Computed values

Q: What does DD-PBE0 give for F on O's site in amorphous InGaZnO4 (at an O site originally bonded to Ga at 1.89 Å, Zn at 2.07 Å, In at 2.13 Å, Zn at 2.15 Å, Fermi level at the conduction band minimum, against ½F2 and ½O2) (remark: a learned potential made the glass; not checked against measurements; one site in one model)?
A: The E_f (q = +1) is -0.60 eV.

Q: What does PBEsol Born charges give for the cell's unreacted O-H bonds (1, held in place) around the step O-H* + MoOCl4 → O-MoOCl3* + HCl on α-cristobalite SiO2(101) with 4.9 single silanols per nm² (1.6 nm² cell) (remark: not checked against measurements; the product may have lower forms; rough, from few k-points)?
A: The integrated molar absorption coefficient summed over their IR stretching bands (after the step, field normal to the surface) is 2 km/mol.